Simulation summary

Within MVS, orthorhombic ordered In₀.₇₅Ga₀.₂₅P₀.₅Sb₀.₅ (space group Amm2) is found to have an electron effective mass m* of 0.12 m₀.

orthorhombic BaAg₂SiO₃Se (space group Cmm2) was studied in PBEsol (remark: doubtful: the gap is so narrow that the bands may be inverted), where its electron effective mass m* equals 0.31 m₀.

Within r²SCAN, MgAgInTe3 (space group Cm) is found to have an electron effective mass m* of 0.12 m₀.

Ag3AsO3 (space group R3c) was studied in AM05, where its electron effective mass m* equals 1.04 m₀.

Within PBEsol, orthorhombic BeAsP (space group Pna2₁) is found to have an electron effective mass m* of 0.45 m₀.

Within M11-L, tetragonal KGaGeO₄ (space group I4̄) is found to have an electron effective mass m* of 0.46 m₀.

Within SG4, triclinic C₂₀H₁₀N₄O₂ (space group P1̄) (at 4 GPa) is found to have an electron effective mass m* of 1.30 m₀.

monoclinic RhSbSe₄ (space group C2/m) was studied in HSE06 (remark: doubtful: the gap is so narrow that the bands may be inverted), where its electron effective mass m* equals 1.09 m₀.